Computed values

compound & case & functional & remark & result \\
\hline
sinoite (disilicon dinitride oxide) & Ti dopant on a Si site, N↑ − N↓ equivalent to 2 μB at q = -2 and 1 μB at q = -3, higher-lying local minimum at q = -2 & r²SCAN & one charge is never the lowest (negative U); a lower electronic state was found; such barriers missed their lab check, and real ones can be far lower & classical electron capture barrier at charge -2 from the configuration coordinate diagram 0.25 eV; activation barrier for capture of an electron at charge -2, Marcus model 0.34 eV; hole capture barrier from Marcus theory (initial charge state -3) 1.15 eV \\
amorphous Ga-Zn oxide (Ga:Zn = 5:1) & H atom (neighbours Ga at 1.70 Å (which has 3 O), Ga at 1.74 Å (3 O); nearest O at 2.65 and 2.74 Å) at an O vacancy holding one H (charge +1; as H on metal; the missing O was bonded to 2 Ga and 1 Zn; nearest metals Ga at 2.0 Å, Ga at 2.0 Å, Zn at 2.6 Å, Ga at 3.1 Å and Ga at 3.3 Å) & LAK on r2SCAN geometries & such values missed their lab check, which had only other elements; a learned potential made the glass & ²H C_Q 0.063 MHz; quadrupolar asymmetry 0.44 \\
polar orthorhombic (space group No. 29) HfO$_{2}$ co-substituted with Y (6.25% of cation sites) and Ce (3.12% of cation sites) plus compensating O-site vacancies (1.56% of O sites) & zero external stress, one Hf$_{29}$Y$_{2}$CeO$_{63}$ SQS supercell, one domain, index 1 for the long axis and 3 for the polar axis, pointing along P relative to fluorite & GGA-PBEsol & not checked against measurements & d$_{33}$ -2.0 pm/V; d$_{31}$ -1.8 pm/V; d$_{32}$ -2.2 pm/V; d$_{15}$ -1.8 pm/V; d$_{24}$ 7.9 pm/V; substrate-clamped piezoelectric response d33,f along c -3.36 pm/V \\
gas-phase ion-pair formation e⁻ + CoCp(CO)(thf) → CoCp(thf)⁻ (as loosely held pieces) + CO⁺ + e⁻ & thf: tetrahydrofuran & PBE0-D3(BJ)//ωB97X-D3(BJ) & not checked against measurements; a ground state's spin is unsure & thermodynamic energy threshold E$_{thr}$ at 0 K 15.61 eV \\
BH$_{3}$(ads) → BH$_{2}$(ads) + H(ads) on acetylacetonate-covered Rh(211) (1.7 ligands/nm²) & 1.78 nm² cell, acac: acetylacetonate & harmonic transition-state theory on rev-vdW-DF2 & this method missed its lab check on clean surfaces' barriers; any barrier to entering the layer is left out & log10 of the reactive sticking coefficient at 300 °C, neglecting site blocking by the layer 0.0 \\
amorphous oxide with a metal composition of In:Ga:Zn = 1:4:1 & O atom (of a hydroxyl; neighbours Ga at 2.01 Å (which has 5 O), Ga at 2.12 Å (6 O), In at 2.26 Å (5 O); H at 0.989 Å; 0.99 Å from the defect) at interstitial H (charge +1; as a hydroxyl; nearest metals Ga at 2.4 Å, Ga at 2.5 Å, Ga at 2.6 Å, Ga at 2.6 Å and In at 2.7 Å), 1 eV broadening, energies calibrated against the measured ZnO peak & r2SCAN with a full core hole & not checked against measurements; a learned potential made the glass & cross section at the 1st of 2 maxima in the O K-edge NEXAFS spectrum 1.32 Mb; σ$_{abs}$ at O K-edge peak 2 of 2 0.89 Mb \\
single Nb adatom at a triangular-microfacet step edge (B step) on the (0001) face of Ru & - & RPBE & - & energy change on moving from the terrace to the foot of the step -0.584 eV \\
amorphous GaZnO_x (Ga/Zn = 1/1) & Zn atom (with a share of the trapped electrons; neighbours O at 1.89 and 2.01 Å; nearest metal Ga at 2.32 Å; 2.31 Å from the defect) at interstitial H (charge -1; as a hydroxyl; nearest metals Zn at 2.3 Å, Zn at 2.4 Å, Ga at 2.6 Å, Zn at 2.9 Å and Ga at 2.9 Å) & HSE06 on r2SCAN geometries & such values missed their lab check; a learned potential made the glass; metals trap two of the electrons; includes a lasting rearrangement of the glass & nuclear quadrupole coupling constant C_Q of ⁶⁷Zn 48.3 MHz; quadrupolar asymmetry 0.71 \\